DFT results

PET-OMat-S (machine-learned potential) predicts that RuPt [P4/mmm] has an energy of mixing from Pt and Ru in the Fm-3m structure of 19.59 meV/atom.